Calculated properties

We ran DFT (PBEsol) on EuGeP2 in P3m1 and found that its enthalpy of formation is -0.23 eV atom⁻¹.
When AlCrLa2O6 in #148 is calculated with DFT (PBEsol), the conduction-band effective mass is 1.74 m_e.
We ran SevenNet-l3i5 (machine-learned potential) on ZnPbTe2 in #166 and found that its min. optical phonon freq. at Γ (imag. as negative) is -59.61 1/cm.
We ran MACE-MPA-0 (machine-learned potential) on ScB3O6 in C2 and found that its volume per atom is 11.9 Å³ per atom.